DFT results

## CrSnO(BO₃) in Pnma, No. 62, for T = 600 K
r2SCAN+U results
upper cut-off frequency enclosing 50% of the integrated spectral thermal conductivity κ(ω) for 100 nm grains: 68 cm^-1
upper cut-off frequency enclosing 90% of the integrated spectral thermal conductivity κ(ω) for 100 nm grains: 232 cm^-1

## BaAgAuSe₂ in Cmme, No. 67, electrons in the conduction band
r2SCAN + SOC results
remark: The undoped crystal's own electrons and holes change the coefficient by 10 μV/K or more up to 10¹⁸ per cm³ at 900 K, and the second set's often at heavier doping and lower temperature too. Those values hang on the gap, and on giving electrons and holes the same relaxation time. r2SCAN usually makes a gap too narrow. HSE06 gives these bands a gap of 1.26 eV
maximum PF/τ at room temperature: 15 ×10¹⁰ W/(m K² s)
maximum PF/τ at 600 K: 47 ×10¹⁰ W/(m K² s)
maximum PF/τ at 900 K: 76 ×10¹⁰ W/(m K² s)

## SrLa₂TiN₄ in Cmcm, No. 63
DFT (r2SCAN) results
remark: has imaginary modes; without LO-TO splitting
maximum zone-center phonon frequency (no LO-TO splitting): 775 cm^-1

## LiMgAsO₄ in Pnma, No. 62, for T = 300 K
DFT (r2SCAN) results
upper cut-off frequency enclosing 50% of the integrated spectral thermal conductivity κ(ω) for 100 nm grains: 79 cm^-1
upper cut-off frequency enclosing 90% of the integrated spectral thermal conductivity κ(ω) for 100 nm grains: 209 cm^-1

## thallium pentaphosphide in Pmc2₁, No. 26, p-type transport
HSE06 + SOC results
maximum PF/τ at room temperature: 12 ×10¹⁰ W/(m K² s)
maximum PF/τ at 600 K: 27 ×10¹⁰ W/(m K² s)
maximum PF/τ at 900 K: 35 ×10¹⁰ W/(m K² s)

## NaMgAs in P4/nmm, No. 129
DFT (r2SCAN) results
strongest IR peak position: 235 cm^-1
integrated IR intensity (strongest peak): 417 km/mol
infrared intensity sum: 742 km/mol
wavenumber of the highest-lying longitudinal polar phonon: 320 cm^-1

## zinc germanium nitride in P2₁/c, No. 14
DFT (r2SCAN) results
specific isochoric heat capacity c_v at T = 298 K: 0.428 kJ/(kg K)

## CdIn₂GeN₄ in I4̄2m, No. 121
HSE06 + SOC results
electrical conductivity per relaxation time σ/τ of the undoped material at 900 K: 0.0080 ×10¹⁸ per Ω m s

## bismuth selenobromide in Pnma, No. 62, for T = 300 K
r2SCAN+rVV10 results
median velocity of phonons carrying heat along the worst-conducting direction: 0.82 km/s
median phonon lifetime (heat-carrying modes, minimum-κ direction): 22 ps

## Sr₂B₂S₅ in P1, No. 1
r2SCAN+rVV10 and r2SCAN results
remark: signs depend on the cell's orientation
e21 coefficient: -0.10 C/m²
e22 coefficient: 0.03 C/m²
e23 coefficient: 0.03 C/m²
e24 coefficient: -0.05 C/m²
e25 coefficient: -0.02 C/m²
e26 coefficient: -0.01 C/m²

## Sr₃Al₃Ge₂SbO₁₄ in P321, No. 150, p-type transport
r2SCAN + SOC results
remark: The holes are so heavy that they may hop rather than move in bands, which the calculation assumes
maximum PF/τ at room temperature: 11 ×10¹⁰ W/(m K² s)
maximum PF/τ at 600 K: 15 ×10¹⁰ W/(m K² s)
maximum PF/τ at 900 K: 15 ×10¹⁰ W/(m K² s)

## body-centered tetragonal niobium dioxide in I4₁/a, No. 88, for T = 300 K
DFT (r2SCAN) results
cubic-to-harmonic force ratio in percent at classical thermal displacements: 16
100 × τ_4ph⁻¹/τ_total⁻¹ for heat-carrying modes: 4
percentage of κ_lat carried by phonon coherences: 18

## MgZn₇Se₈ in F4̄3m, No. 216, p-type transport
r2SCAN + SOC results
thermoelectric power at 900 K and a carrier density of 1e+18 cm⁻³: 679 μV/K
thermoelectric power at 900 K and a carrier density of 1e+19 cm⁻³: 481 μV/K
thermoelectric power at 900 K and a carrier density of 1e+20 cm⁻³: 288 μV/K
thermoelectric power at 900 K and a carrier density of 1e+21 cm⁻³: 124 μV/K

## AgInO(SeO₄) in C2/c, No. 15, p-type transport
HSE06 + SOC results
maximum PF/τ at room temperature: 5.7 ×10¹⁰ W/(m K² s)
maximum PF/τ at 600 K: 8.6 ×10¹⁰ W/(m K² s)
maximum PF/τ at 900 K: 10 ×10¹⁰ W/(m K² s)

## GdScO3 in Pnma
DFT (r2SCAN) results
largest phonon frequency in the Brillouin zone: 664 cm^-1
phonon band center: 325 cm^-1
Θ_D from the first moment of the phonon DOS: 624 K
largest gap in the vibrational density of states (VDOS): 33 cm^-1
zero-point energy correction: 60.5 meV per atom
specific isochoric heat capacity c_v at T = 298 K: 0.397 kJ/(kg K)

## Ag₂AuAsS₄ in I4̄, No. 82, electrons in the conduction band
HSE06 + SOC results
thermoelectric power at 900 K and a carrier density of 1e+18 cm⁻³: -386 μV/K
thermoelectric power at 900 K and a carrier density of 1e+19 cm⁻³: -218 μV/K
thermoelectric power at 900 K and a carrier density of 1e+20 cm⁻³: -93 μV/K